Calculated properties

crystal & system & functional & remark & result \\
\hline
pristine Al(111) & ordered monolayer of the alkyne C10H18 (R-C≡CH → RCC* + ½ H2, R = octyl) & rev-vdW-DF2 & not checked against measurements; a thicker slab binds a little more weakly; a small difference, which magnifies errors & ΔE per added molecule (3.63 → 4.15 molecules/nm², ΔE < 0 favorable) -1.1 eV; ΔE per added molecule (4.15 → 4.84 molecules/nm², ΔE < 0 favorable) -0.9 eV \\
clean (10$\bar{1}$0) facet of AlN & ordered monolayer of the carboxylic acid C12H24O3 (R-COOH → RCOO* + H*, R = 11-hydroxyundecyl, H* on a surface anion) & rev-vdW-DF2 & not checked against measurements; a small difference, which magnifies errors & ΔE per added molecule (2.59 → 3.24 molecules/nm², ΔE < 0 favorable) -5.6 eV; ΔE per added molecule (3.24 → 4.32 molecules/nm², ΔE < 0 favorable) -3.6 eV \\
bare TiC(100) & ordered monolayer of the thiol C18H38S (R-SH → RS* + ½ H2, R = octadecyl) & r2SCAN+rVV10 on rev-vdW-DF2 geometries & not checked against measurements; a small difference, which magnifies errors & ΔE per added molecule (3.57 → 4.29 molecules/nm², ΔE < 0 favorable) -1.0 eV; ΔE per added molecule (4.29 → 5.36 molecules/nm², ΔE < 0 favorable) -1.6 eV \\
bare RuAl(110) & ordered monolayer of the carboxylic acid C8H8O2 (R-COOH → RCOO* + ½ H2, R = benzyl) & rev-vdW-DF2 & not checked against measurements; r2SCAN+rVV10's magnetism here may be an artefact; a small difference, which magnifies errors; at one density or more, a ring has leant over, and binds through its carbons & ΔE per added molecule (3.19 → 3.99 molecules/nm², ΔE < 0 favorable) -0.9 eV \\
pristine Ru(10$\bar{1}$0) & ordered monolayer of the amine C6H7N (R-NH2 → RNH2*, R = phenyl) & r2SCAN+rVV10 on rev-vdW-DF2 geometries & not checked against measurements; a small difference, which magnifies errors; at one density or more, a ring has leant over, and binds through its carbons & ΔE per added molecule (3.49 → 4.36 molecules/nm², ΔE < 0 favorable) 0.0 eV \\
clean rutile TiO$_{2}$(110) slab & ordered monolayer of the amine C6H7N (R-NH2 → RNH2*, R = phenyl) & optB88-vdW on rev-vdW-DF2 geometries & not checked against measurements; sensitive to the slab's thickness; a small difference, which magnifies errors & ΔE per added molecule (2.61 → 3.49 molecules/nm², ΔE < 0 favorable) -1.1 eV \\
clean (100) facet of TiN & ordered monolayer of the thiol C12H23F3S (R-SH → RS* + ½ H2, R = 12,12,12-trifluorododecyl) & r2SCAN+rVV10 on rev-vdW-DF2 geometries & not checked against measurements; a small difference, which magnifies errors & ΔE per added molecule (3.20 → 3.74 molecules/nm², ΔE < 0 favorable) -2.5 eV; ΔE per added molecule (3.74 → 4.48 molecules/nm², ΔE < 0 favorable) -2.4 eV \\
pristine Pt(111) & ordered monolayer of the sulfonic acid C10H5F17O3S (R-SO3H → RSO3* + ½ H2, R = 1H,1H,2H,2H-perfluorodecyl) & rev-vdW-DF2 & not checked against measurements; a small difference, which magnifies errors; at one density or more, includes a rearrangement of the surface & ΔE per added molecule (3.00 → 3.75 molecules/nm², ΔE < 0 favorable) -1.2 eV \\
bare hexagonal La2O3(0001) & ordered monolayer of the amine C4H11N (R-NH2 → RNH2*, R = butyl) & BEEF-vdW on rev-vdW-DF2 geometries & not checked against measurements; a small difference, which magnifies errors & ΔE per added molecule (2.99 → 3.74 molecules/nm², ΔE < 0 favorable) -0.4 eV; ΔE per added molecule (3.74 → 4.99 molecules/nm², ΔE < 0 favorable) 0.6 eV \\
clean (110) facet of RuO$_{2}$ & ordered monolayer of the carboxylic acid C13H26O2 (R-COOH → RCOO* + H*, R = dodecyl, H* on a surface anion) & optB88-vdW on rev-vdW-DF2 geometries & not checked against measurements; r2SCAN+rVV10's magnetism here may be an artefact; a small difference, which magnifies errors; at one density or more, not every molecule is bonded to the surface; at one density or more, protons moved, so the layer isn't quite the equation's product; at one density or more, without spin, though the layer may be magnetic & ΔE per added molecule (3.40 → 5.10 molecules/nm², ΔE < 0 favorable) -2.2 eV \\
hydroxylated wurtzite ZnO(0001), with 5.6 bridging OH per nm² & ordered monolayer of the aminosilane C14H16F17NSi (O-H* + R-SiMe2(NMe2) → O-SiMe2R* + HNMe2, R = 1H,1H,2H,2H-perfluorodecyl) & r2SCAN+rVV10 on rev-vdW-DF2 geometries & not checked against measurements; the polar slab has an unscreened field; a small difference, which magnifies errors & ΔE per added molecule (2.22 → 2.77 molecules/nm², ΔE < 0 favorable) -2.0 eV \\
clean rutile GeO$_{2}$(110) slab & ordered monolayer of the thiol C4H10S (R-SH → RS* + H*, R = butyl, H* on a surface anion) & optB88-vdW on rev-vdW-DF2 geometries & not checked against measurements; sensitive to the slab's thickness; a small difference, which magnifies errors & ΔE per added molecule (2.80 → 3.74 molecules/nm², ΔE < 0 favorable) -0.6 eV \\